Cu1 Li1 S2 Se1 Zr1 (Cmcm) by r2SCAN -> 3d orbital population per Cu atom (occupied states) 9.6, centre of gravity of the occupied Cu 3d states with respect to the top of the valence band -2.94 eV, 4d orbital population per Zr atom (occupied states) 2.7, 4p orbital population per Se atom (occupied states) 4.8, centre of gravity of the occupied Se 4p states with respect to the top of the valence band -3.42 eV, 3p orbital population per S atom (occupied states) 4.8
Br6 Li1 Sc1 Sr1 (P-31c) by r2SCAN+rVV10 -> V/N 29.8 Å^3/atom
As4 O11 Yb4 (P1) by r2SCAN -> density of states at the Fermi energy including spin-orbit interaction 0.71 per eV per atom
Br4 Mn1 Na1 Rb1 (P21/m) by r2SCAN+U+rVV10 -> enthalpy of formation -1.59 eV per atom